When Ta2BaS6 (C2/m) (+2% biaxial strain in the (100) plane, other dimensions held) is calculated with r2SCANh, the computed minimum direct band gap is 2.224 eV.
We ran DFT-PBEsol on CuAg9 (P4/m) (-1.5% biaxial strain in the (100) plane) and found that its near-Fermi-level density of states (DOS, window half-width ≈ 0.2 eV) is 0.261 states/eV per atom, its total energy per atom referenced to zero strain is 2.965 meV/atom and its mean in-plane normal stress in the tension-positive convention is -2.092 GPa.
We ran vdW-DF-cx on FeKF6 (R-3) (on the lattice of KOsF6) and found that its net magnetic moment μ is 0.38 μ_B/atom.
We ran RPA@PBEsol on TiInTe2 (P4/mmm) (remark: doubtful: it includes the strain energy of another functional's geometry) and found that its formation energy is -0.39 eV atom⁻¹.
When Rh2Nb (Fd-3m) (on the lattice of NbCo2) is calculated with DFT-r2SCAN, the near-Fermi-level density of states (DOS, window half-width ≈ 0.2 eV) is 1.087 states/eV per atom, the Hill shear modulus is 220.5 GPa, the polycrystalline Young's modulus (Hill) is 592.3 GPa, the elastic modulus C11 is 849.0 GPa, the elastic modulus C12 is 520.0 GPa and the elastic modulus C44 is 268.3 GPa.
We ran WC on Sn3Si4C3 (R3m) (remark: doubtful) and found that its near-Fermi-level density of states (DOS, window half-width ≈ 0.2 eV) is 0.179 states/eV per atom.
When Cd6SiO8 (Fm-3m) (at 2 GPa) is calculated with MACE-MPA-0 (machine-learned potential), the V/N is 13.3 Å³/atom.
When 2H-WTe2 (P63/mmc) (on the lattice of ReTe2) is calculated with rev-vdW-DF2, the computed minimum direct band gap is 0.645 eV.
When AlLaSiO (P63mc) is calculated with mTASK, the average electron effective mass is 0.29 m0.
We ran DFT-PBEsol on Lu3O4I (P4/mmm) (remark: without LO-TO splitting) and found that its maximum zone-center phonon frequency (no LO-TO splitting) is 556 cm-1.
When Zn2NiIr2Ti3Si (Amm2) is calculated with SevenNet-l3i5 (machine-learned potential) (remark: without LO-TO splitting), the maximum zone-center phonon frequency (no LO-TO splitting) is 358 cm-1.
We ran DFT-r2SCAN on Mn5Co6Cd (Cmmm) and found that its computed bandgap is 0.00 eV.
We ran DFT-PBEsol on AgAcTeO6 (P312) and found that its V/N is 14.9 Å³/atom.
We ran DFT-r2SCAN on Cu2CdHfSe4 (I-42m) (+0.5% uniaxial strain along [001]) and found that its total energy per atom referenced to zero strain is 0.057 meV/atom and its uniaxial stress σ (positive in tension) is 0.175 GPa.
We ran DFT-PBEsol on Ag3Ni5 (Fmmm) and found that its net magnetic moment μ is 0.26 μ_B/atom.
We ran SevenNet-0 (machine-learned potential) on Ru8Ta (I4/mmm) (remark: without LO-TO splitting) and found that its maximum zone-center phonon frequency (no LO-TO splitting) is 231 cm-1.